DFT results

Task: estimate the HSE06-D3(BJ)//r2SCAN+rVV10 result for the etch step (*Ge)Ge(OH)3 + H2O(g) → *GeH + Ge(OH)4(g) (H2O breaking the last Ge-Ge back bond) on H-Ge(111) surface with each top Ge atom singly terminated (1.25 nm² cell) (remark: its k-points omit Γ, so the gap may be too wide).
Answer: lowest unoccupied eigenvalue of the reacted slab, referenced to the vacuum level, with no gas-phase products present -3.06 eV

Q: What does HSE06-D3(BJ)//r2SCAN+rVV10 give for the reaction Sn-O-H* + Sn(NMe2)4 → Sn-O-Sn(NMe2)3* + HNMe2 (next cycle's ligand exchange; following O-H* + SnCl4 → O-SnCl3* + HCl and then O-SnCl3* + H2O → O-SnCl2(OH)* + HCl and then O-SnCl2(OH)* + H2O → O-SnCl(OH)2* + HCl and then O-SnCl(OH)2* + H2O → O-Sn(OH)3* + HCl; the grafted Sn is bonded to one O and one OH of the surface) on α-cristobalite SiO$_{2}$(101) slab with 4.9 single Si–OH groups per square nanometer of surface (1.63 nm² cell) (remark: the starting surface has a lower form)?
A: The lowest unoccupied eigenvalue of the final-state slab (E$_{vac}$ = 0, any gas-phase product removed) is -1.57 eV.